L12 Pd3Pt (Pm-3m, No. 221); DFT (r2SCAN); enthalpy of mixing ΔH_mix with respect to pure Fm-3m palladium and Fm-3m platinum: -29.07 meV/atom